DFT-r2SCAN gives KBaSrYTi4O12 [Pmm2] a self-trapped electron level depth of 0.51 eV, a stabilization energy due to electron self-trapping of 0.01 eV and a depth of the self-trapped electron level on Ti of 0.51 eV.
DFT-r2SCAN gives Hf2TiO6 [Pbcn] a self-trapped electron level depth of 1.62 eV, a stabilization energy due to electron self-trapping of 0.75 eV and an electron self-trapping energy at a metal or metalloid site of 0.75 eV.
DFT-r2SCAN gives scheelite-type LuVO4 [I41/a] a self-trapped electron level depth of 1.23 eV and a stabilization energy due to electron self-trapping of 0.45 eV.
DFT-r2SCAN gives Ti2Nb3O7(PO4)3 [P2/c] a self-trapped electron level depth of 0.68 eV.
DFT-r2SCAN predicts that monoclinic HfO2 has a self-trapped electron level depth of 0.77 eV, a stabilization energy due to electron self-trapping of 0.08 eV and an electron self-trapping energy at a metal or metalloid site of 0.08 eV.
DFT-r2SCAN gives Cu2MgTiO4 [P2/c] a self-trapped electron level depth of 0.64 eV and a stabilization energy due to electron self-trapping of 0.18 eV.
DFT-r2SCAN gives Ag2Zr(SeO3)2F2 [Cmce] a self-trapped electron level depth of 1.86 eV and a stabilization energy due to electron self-trapping of 0.16 eV.
DFT-r2SCAN gives Ca3TeO6 [P-31c] a self-trapped electron level depth of 2.03 eV, a stabilization energy due to electron self-trapping of 0.51 eV and an electron self-trapping energy at a metal or metalloid site of 0.51 eV.
DFT-r2SCAN predicts that Ag6Re2O8TeSe [P21] has a self-trapped electron level depth of 0.90 eV and a stabilization energy due to electron self-trapping of 0.20 eV.